With DFT (LDA), we obtain for a 5-layer stack of BN in Ab Ca Bc Ab Ba stacking (sites labeled bottom to top, uppercase for anions and lowercase for cations) (remark: not checked against measurements) an a (constrained to the monolayer lattice constant a_ML) of 2.489 Å, a potential step (top vacuum minus bottom vacuum) of -446.8 mV and a perpendicular 2D polarization P_⊥ (positive from bottom to top) of -3.956 pC/m.
With rev-vdW-DF2, we obtain for a stack of α-In2Se3-type In2S3 (fourfold side up), α-In2Se3-type In2S3 (fourfold side down) and α-In2Se3-type In2S3 (fourfold side down) (bottom to top) in AcBbA BcCaB CaAbC stacking (sites labeled bottom to top, uppercase for anions and lowercase for cations) (remark: not checked against measurements) an a (constrained to the monolayer lattice constant a_ML) of 3.891 Å.
Calculations on R-type 2L-WS₂ in a sliding-induced stacking transition from AbA BcB to AbA CaC (under a normal load of 2 GPa, stacking sequence read from the bottom, uppercase = anion) with rev-vdW-DF2 (remark: not checked against measurements) yield an a (constrained to the monolayer lattice constant a_ML) of 3.170 Å, a change in the electrostatic potential jump, upper minus lower vacuum of 180.3 mV, a half the magnitude of the change in 2D out-of-plane polarization on switching of 0.798 pC/m, a single-layer 2D elastic constant C11 of 150.3 N/m and a single-layer 2D elastic constant C12 of 31.2 N/m.
Calculations on 5L MoS₂ (AbA CaC AcA CbC BcB) (sites labeled bottom to top, uppercase for anions and lowercase for cations) with DFT (LDA) (remark: not checked against measurements) yield an a (constrained to the monolayer lattice constant a_ML) of 3.120 Å, a potential step (top vacuum minus bottom vacuum) of 0.6 mV and a perpendicular 2D polarization P_⊥ (positive from bottom to top) of 0.005 pC/m.
With r2SCAN+rVV10, we obtain for a bilayer of MoSSe (S-Mo-Se from the bottom) on WSe2 sliding from AbA BcB to AbA CaC stacking (sites lettered from the bottom, anions in capitals, strained to a common lattice) (remark: not checked against measurements) a unit cell length a of 3.269 Å, a biaxial strain in the WSe₂ layer of -1.04 %, a biaxial strain of the MoSSe (S-Mo-Se from the bottom) layer of 1.03 %, a magnitude of the electrostatic potential step across a lone MoSSe layer on this lattice of 0.732 V, a change in the electrostatic potential jump, upper minus lower vacuum of 114.7 mV and a half the magnitude of the change in 2D out-of-plane polarization on switching of 0.508 pC/m.
With rev-vdW-DF2, we obtain for a two-quintuple-layer α-In₂Se₃ slab (tetrahedral sides away from the van der Waals gap) during interlayer slip from AbBcA-BaCcB to AbBcA-CbAaC (with +2% biaxial strain applied, stacking notation starts at the bottom, capitals mark anions) (remark: not checked against measurements) a lattice constant set equal to that of the correspondingly strained monolayer of 4.138 Å, a change in the electrostatic potential jump, upper minus lower vacuum of -65.9 mV, a half the magnitude of the change in 2D out-of-plane polarization on switching of 0.292 pC/m, a single-layer 2D elastic constant C11 of 57.4 N/m and a single-layer 2D elastic constant C12 of 21.7 N/m.
With r2SCAN+rVV10, we obtain for a 6-layer stack of InSe in AbbA BccB AbbA BccB AbbA BccB stacking (sites lettered from the bottom, anions in capitals) an a (constrained to the monolayer lattice constant a_ML) of 4.005 Å.
Calculations on a 3-layer stack of GaS in AbbA BccB CbbC stacking (sites labeled bottom to top, uppercase for anions and lowercase for cations) with rev-vdW-DF2 (remark: not checked against measurements) yield an a (constrained to the monolayer lattice constant a_ML) of 3.600 Å, an areal binding energy per interlayer interface of 15.81 meV/Å², a potential step (top vacuum minus bottom vacuum) of -16.7 mV and a perpendicular 2D polarization P_⊥ (positive from bottom to top) of -0.148 pC/m.